First-principles data

crystal, symmetry, case, functional, remark, result
bare (0001)-oriented Ru, -, "band of the symmetric N-C stretch of CH3 bonded to N (one mode per cell) at the reacting site before the step SiMe3* → SiMe2* + Me* (earlier: SiMe3(NMe2) dissociates at its bond to NMe2), A_cell = 1.0 nm²", rev-vdW-DF2, such values missed their lab check in r2SCAN+rVV10, harmonic wavenumber 902 cm-1
amorphous In-Ga-Zn-O (In:Ga:Zn = 2:1:3), -, "O atom (bonded to 2 In and 2 Zn; 3.07 Å from the defect) at interstitial H (charge +1; as a hydroxyl; nearest metals Ga at 2.2 Å, Zn at 2.4 Å, Zn at 2.6 Å, Ga at 2.9 Å and In at 2.9 Å)", LAK on r2SCAN geometries, "such values missed their lab check; a learned potential made the glass; the sign means little, as η is near 1", quadrupole coupling C_Q of ¹⁷O -2.24 MHz
cassiterite (SnO2), -, "Sb–Ga defect pair (Sb(Sn)–Ga(Sn)), charge +1, spin 1/2, about Cs symmetry, nucleus: Sn with 6 O at 2.00 to 2.18 Å, 2.18 Å from the atom with the most spin", r2SCAN on HSE06 geometries, the isotropic part lacks core polarization, isotropic ¹¹⁹Sn hyperfine coupling a 126 MHz; axial ¹¹⁹Sn hyperfine coupling b (A∥ = a + 2b) 4.62 MHz
additional B atom in a-Ta4N5, -, "in one cell, at the most stable site, with nearby atoms N 1.46, Ta 2.15, Ta 2.22, Ta 2.29, Ta 2.30 Å away, without zero-point energy", DFT (r2SCAN), not checked against measurements; a learned potential made the glass, "solution energy at the most stable site (per atom, from α-rhombohedral B) -0.58 eV"
SrNbO3(001)/wz-GaN(0001)/SrNbO3(001) heterostructure in short circuit with NbO2 electrode termination at both interfaces, -, "8 cation planes, cubic perovskite SrNbO3 adopting the film's in-plane lattice, monodomain film", PBEsol on r2SCAN+rVV10 geometries, not checked against measurements; an interface reacted; sensitive to the k-mesh, out-of-plane electric field in the film (negative if it opposes the polarization) 1.1 MV/cm
alpha-Al2O3, No. 167, "vacancy–Y defect pair (V(Al)–Y(Al)), charge 0, spin 1/2, about C1 symmetry, nucleus: O with 3 Al at 1.87 to 1.98 Å, with the most spin", DD-PBE0 on HSE06 geometries, "a lower, rearranged state exists", isotropic ¹⁷O hyperfine coupling a -61.0 MHz; axial ¹⁷O hyperfine coupling b (A∥ = a + 2b) -130 MHz; quadrupole coupling eQVzz/h of ¹⁷O -14.0 MHz; net spin on the atom (in its Voronoi cell) 0.849 electrons
a single Cu adatom on Ti(0001) under 3% of biaxial compression, -, -, r2SCAN+rVV10, this method missed its lab check on metal adatoms; the clean slab's structure differs between functionals, adsorption energy from the free atom (negative if bound) -3.713 eV
amorphous Ga-Zn mixed oxide with a molar Ga-to-Zn ratio of 5:1, -, "Ga atom (bonded to 4 O; 2.63 Å from the defect) at an O vacancy (charge +2; the missing O was bonded to 3 Ga; nearest metals Ga at 1.9 Å, Ga at 2.6 Å, Ga at 2.8 Å, Ga at 3.0 Å and Ga at 3.0 Å)", DFT (r2SCAN), "not checked against measurements; a learned potential made the glass; includes a lasting rearrangement of the glass; without the cell's charged background, about 0.2 eV higher per unit of positive charge; with the core hole its sign may differ", initial-state Ga 1s binding-energy shift (relative to its element's mean in the defect-free film) 0.22 eV; initial-state Ga 1s binding-energy shift (relative to the same atom without the defect) 0.18 eV
reaction SiH4* → SiH3* + H* on Si-terminated MnP-type RhSi(011) (axes b < a < c) precovered with 4.4 PF3 per nm², -, lateral cell area: 1.58 nm², harmonic transition-state theory on r2SCAN+rVV10//rev-vdW-DF2, the same calculation in rev-vdW-DF2 missed its lab check on clean surfaces' barriers; no saddle was found on the path, "log10 of the backward rate constant in s⁻¹ (300 °C, per site at unit coverages) 8.2"
substitutional Nb at a top-layer Al site of the Al/Ru-terminated RuAl(110) surface, -, -, BEEF-vdW on rescaled rev-vdW-DF2 geometries, the same calculation in rev-vdW-DF2 missed its lab check on pure metals, "substitution energy (Nb taken from solid Nb, Al returned to solid Al) 0.20 eV; segregation energy (from the like site 4.2 Å deep, negative if this site is favored) 0.31 eV"
P_Si–H complex near the interface between SiO2 and the polar faces of 4H-SiC, -, "4H-SiC(0001) Si-face/SiO2, interface no. 1, 3.2 Å on the semiconductor side", hybrid DFT (HSE06), one site in one model; not checked against measurements, binding energy (positive if bound) relative to a free H atom (charge +1 before and after) 0.01 eV; binding energy (positive if bound) relative to a free H atom (charge 0 before and after) 2.09 eV; binding energy (positive if bound) relative to a free H atom (Fermi level at mid-gap of 4H-SiC) 0.26 eV; binding energy (positive if bound) relative to a free H atom (Fermi level at the CBM of 4H-SiC) 1.83 eV
"Ge(100)-(2×1), with one OH and one H on each dimer, and every OH on the same side of the row", -, "Si atom (in Cl5Si2; bonded to 3 Cl and Si) of the adsorbed product of the step O-H* + Si2Cl6 → O-Si(SiCl3)Cl2* + HCl (SiCl3 = trichlorosilyl), coverage 0.78 per nm²", r2SCAN ΔSCF on r2SCAN+rVV10 geometries, "its lab check passed, but had no case like this; the product may have lower forms", "core-level Si 2p3/2 binding energy (from the vacuum level of the adsorbate-free surface, calibrated to one measured line) 107.88 eV"
chlorinated HfO2(-111) (monoclinic) with 2.3 terminal Cl and 6.9 bridging Cl per square nanometre, -, "one impact of a neutral 15 eV Ar atom, incident along the normal, aimed at a point 0.1 Å from the highest Hf atom, on a line that passes 0.10 Å from Hf at the top and 1.27 Å from O 1.5 Å below the top, slab at 0 K, depths below the host's highest atom, negative above it", r2SCAN molecular dynamics, "one trajectory, not a mean", kinetic energy of the slab (at 161.4 fs) 4.23 eV; kinetic energy of the slab (at 203.4 fs) 3.44 eV
single adatom of F on a one-layer-thick MoTe2 sheet, -, -, transition-state theory on HSE06//r2SCAN+rVV10 with r2SCAN+rVV10's prefactor, the same calculation in r2SCAN+rVV10 missed its lab check on barriers, rate per path of hopping in the easiest direction (25 °C) 2.4e+07 s⁻¹; rate per path of hopping in the easiest direction (100 °C) 3.1e+08 s⁻¹; rate per path of hopping in the easiest direction (250 °C) 5.7e+09 s⁻¹; rate per path of hopping in the easiest direction (400 °C) 2.8e+10 s⁻¹
amorphous In-Ga mixed oxide with a molar In-to-Ga ratio of 1:1, -, "O atom (bonded to 2 In and 1 Ga; 3.83 Å from the defect) at interstitial H (charge -1; as a hydroxyl; nearest metals Ga at 2.3 Å, Ga at 2.6 Å, In at 2.6 Å, Ga at 2.7 Å and In at 2.7 Å)", LAK on r2SCAN geometries, "such values missed their lab check; a learned potential made the glass; metals trap two of the electrons, and in HSE06 such forms are almost never as stable as charge +1; includes a lasting rearrangement of the glass", quadrupole coupling C_Q of ¹⁷O 4.85 MHz
the gas-phase dissociation NbF5(thf) → NbF5 + THF, -, thf: tetrahydrofuran, PBE0-D3(BJ)//ωB97X-D3(BJ), not checked against measurements, bond dissociation energy at 0 K 1.07 eV